Computed values

Pu$_2$RuPt$_3$Si$_4$ (space group P$\bar{4}$m2) by r2SCAN → net magnetization 0.0 μB/atom
Pd$_3$ScO$_6$ (space group Cmmm) by r2SCAN → net magnetization 0.0 μB/atom
Sc$_2$Fe$_5$C$_4$ (space group Fmmm) by r2SCAN → net magnetization 0.3 μB/atom
Rb$_3$CaNp$_2$S$_6$ (space group C2/m) by r²SCAN+rVV10 → net magnetization 0.6 μB/atom
RbLa$_2$Cl$_8$ (space group Cmmm) by r²SCAN+rVV10 → net magnetization 0.0 μB/atom
Y$_2$CoZn (space group P2$_1$/m) by r2SCAN → net magnetization 0.0 μB/atom
NbTe$_2$ (niobium ditelluride) (space group P$\bar{6}$m2) by r²SCAN+rVV10 → net magnetization 0.1 μB/atom
FrMnF$_3$ (space group Pm$\bar{3}$m) by r²SCAN+U → net magnetization 0.0 μB/atom